Task: estimate the r2SCAN+rVV10 result for NbCl₅ adsorbed on H-terminated Si(100)-(2×1) with one H per dimer atom (molecularly adsorbed at 0.85 per nm²).
Answer: shortest bond from adsorbate Nb to surface H 2.03 Å and largest change in Nb-Cl bond length on adsorption 0.060 Å

Task: estimate the scalar-relativistic LDA result for an isolated neutral Cl–Re atom pair (lowest-lying state found, measured from the free-atom dissociation limit) (remark: not checked against measurements; lacks spin-orbit coupling, which matters here).
Answer: interaction energy (1.6 Å apart) 3.725 eV, interaction energy (1.8 Å apart) -2.056 eV and interaction energy (2 Å apart) -3.977 eV